Calculated properties

| Formula | Symmetry | Case | Theory | Remark | Isotropic ⁹¹Zr HFCC [MHz] |
|---|---|---|---|---|---|
| monoclinic ZrO2 | P21/c | La on Zr's site next to N on O's site, charge +3, spin 1/2, on the O site with 3 Zr at a mean 2.09 Å, about C1 symmetry, nucleus: Zr with 7 O at 2.04 to 2.44 Å, 3.41 Å from the atom with the most spin | HSE06 | the isotropic part is numerically unsure by about 3 MHz; the isotropic part lacks core polarization | -7.06 |
| ordered Hf0.5Zr0.5O2 | Pc | substitutional Pt on the Hf site, polar orthorhombic phase, Hf and Zr in alternate (001) planes, charge -1, spin 1/2, about C1 symmetry, nucleus: Zr with 7 O at 2.03 to 2.28 Å, 3.22 Å from the atom with the most spin | PBEsol on HSE06 geometries | hardly checked against measurements for such a metal; the isotropic part is numerically unsure by about 3 MHz; the isotropic part lacks core polarization | 3.19 |